PtSe2, Sb substituting for Pt in a sheet, 1 in 12
functional: PET-OMAD-S (machine-learned potential)
energy of substitution: 0.39 eV

2H-WTe2, isolated sheet, 3 layers thick
functional: rev-vdW-DF2
cleaving energy: 0.36 J/m²

CsCl-type AlPd
functional: SCAN
DOS near E_F (about ±0.2 eV): 0.299 states/eV per atom

InTe in P63/mmc, isolated sheet, 1 ML
functional: HSE06@PBE
CBM depth below vacuum: 3.58 eV